compound & case & theory & remark & ¹¹⁵In nuclear quadrupole coupling constant (C_Q) [MHz] & EFG asymmetry parameter η \\
\hline
amorphous ternary oxide containing indium and gallium in a mole ratio of 2 to 1 & In atom (bonded to 5 O and 1 H; to 6 O without the defect; 1.90 Å from the defect) at interstitial H (charge -1; as H on metal; nearest metals Ga at 1.7 Å, In at 1.9 Å, Ga at 3.0 Å, In at 3.2 Å and In at 3.4 Å) & DFT-r2SCAN & such values missed their lab check, which had only other elements; a learned potential made the glass; the structure isn't a minimum in HSE06; usually not the lowest form at this charge & -171 & 0.52 \\
amorphous In-Zn oxide (In:Zn = 2:1) & In atom (bonded to 5 O; 3.86 Å from the defect) at an O vacancy (charge +2; the missing O was bonded to 4 In; nearest metals In at 2.4 Å, In at 2.5 Å, In at 2.5 Å, In at 2.7 Å and Zn at 3.5 Å) & DFT-r2SCAN & such values missed their lab check, which had only other elements; a learned potential made the glass & 404 & 0.26 \\